{"compound": "Bi5SbS2Te7", "space_group": "Cm, monoclinic", "method": "MACE-MPA-0+D3(BJ) (machine-learned potential)", "incompressibility [GPa]": 38}
{"compound": "Mo2V3NbSi2", "space_group": "Pmm2, orthorhombic", "method": "PET-OMat-S (machine-learned potential)", "incompressibility [GPa]": 195}
{"compound": "YSc2Pd4Zn", "space_group": "R-3m", "method": "PET-OMAD-S (machine-learned potential)", "incompressibility [GPa]": 96}
{"compound": "Zn2Au3AgMg2Sr2", "space_group": "C2, monoclinic", "method": "PET-MAD-S 1.6 (machine-learned potential)", "incompressibility [GPa]": 56}